Simulation summary

At the DFT-r2SCAN level, InAlSb2 (P-4m2) (+2% biaxial strain in the (001) plane, other dimensions held) shows a theoretical minimum vertical band gap of 0.681 eV. At the MS1 level, NaGaSiO4 (I-4) shows a theoretical minimum vertical band gap of 4.932 eV. At the M11 level, cooperite (platinum(II) sulfide) (-3% (100) biaxial strain) shows a theoretical minimum vertical band gap of 6.428 eV. Measurements on unstrained PtS (tetragonal, B17, P42/mmc) find an optical gap of 0.8 eV (polycrystal). According to DFT-HSE06, WMoTe4 (R3m) has a theoretical minimum vertical band gap of 1.299 eV. At the rSCAN level, InBiO4 (P2/c) shows a theoretical minimum vertical band gap of 0.217 eV. At the HSE06+D3(BJ) level, platinum disulfide (PtS₂) (No. 186) (lattice fixed to that of SnS₂) shows a theoretical minimum vertical band gap of 1.989 eV. According to OFR2, In5P4Sb (Imm2) (remark: doubtful: the gap is so narrow that the bands may be crossed or inverted) has a theoretical minimum vertical band gap of 0.116 eV. According to vdW-DF3-opt2, chlorine (Cl) (No. 69) (at a pressure of 2 GPa) has a theoretical minimum vertical band gap of 0.361 eV.